DFT results

InCrO₂ (C2/m, no. 12)
functional: WC
density of states within about 0.4 eV of the Fermi level: 0.213 states/eV per atom
largest spin moment on one atom: 2.622 μB

Ti5Al11 (P4mm), +1.2% uniaxial strain along [110]
functional: optB88-vdW
density of states within about 0.4 eV of the Fermi level: 0.478 states/eV per atom